Computed values

compound	space group	system	method	result
zinc-blende gallium(III) arsenide	F-43m, cubic	+1.5% shear, axes [110] and [001]	GGA-PBEsol	mean nearest-neighbour (NN) spacing 2.443 Å; shortest As nearest-neighbour distance 2.443 Å; distance from As to its farthest first-shell neighbor 2.459 Å
MgAg4Cd2Sn	R-3m, rhombohedral	uniaxial [0001] strain of -1.5%, laterally clamped	GGA-PBE	mean nearest-neighbour (NN) spacing 2.868 Å; shortest Sn nearest-neighbour distance 2.971 Å; distance from Sn to its farthest first-shell neighbor 2.988 Å
Ni2Cu	I4/mmm, tetragonal	(001) in-plane biaxial strain of +2%, no out-of-plane cell relaxation	GGA-PBEsol	mean nearest-neighbour (NN) spacing 2.466 Å; shortest Ni nearest-neighbour distance 2.441 Å; distance from Ni to its farthest first-shell neighbor 2.527 Å
Ni3Sn2Bi2	C2/m, monoclinic	(010) in-plane biaxial strain of -3%, no out-of-plane cell relaxation	GGA-PBEsol	mean nearest-neighbour (NN) spacing 2.582 Å; shortest Bi nearest-neighbour distance 2.529 Å; distance from Bi to its farthest first-shell neighbor 2.724 Å
Zn3HgS2Se2	Pmm2	on the lattice of Cd3HgS2Se2	GGA-PBE	mean nearest-neighbour (NN) spacing 2.575 Å; average distance from the Zn site to its 4 nearest neighbors 2.587 Å
HfZrVN3	Imm2, orthorhombic	(001) in-plane biaxial strain of +2%, no out-of-plane cell relaxation	GGA-PBEsol	mean nearest-neighbour (NN) spacing 2.196 Å; shortest N nearest-neighbour distance 2.181 Å; distance from N to its farthest first-shell neighbor 2.287 Å
HfSSe	-	2D sheet, uniaxial Δa/a0 = +3.2% at fixed transverse dimensions, with a the shortest lattice vector	GGA-PBEsol	mean nearest-neighbour (NN) spacing 2.566 Å; thickness d from the bottommost to the topmost atom 2.957 Å; shortest Hf nearest-neighbour distance 2.523 Å; distance from Hf to its farthest first-shell neighbor 2.679 Å
Ba2TiSnO6	Fm-3m, cubic	(001) in-plane biaxial strain of +2.4%, no out-of-plane cell relaxation	GGA-PBEsol	mean nearest-neighbour (NN) spacing 2.185 Å; shortest O nearest-neighbour distance 1.967 Å; distance from O to its farthest first-shell neighbor 2.125 Å